bulk ZrF4 (C2/c), etch reaction ZrF4(s) + 2 CF3COOH(g) → ZrF2(CF3COO)2(g) + 2 HF(g); RPBE//r2SCAN+rVV10 (remark: only r2SCAN+rVV10 has a lab check's verdict); overall reaction energy, normalised to the number of atoms removed 1.29 eV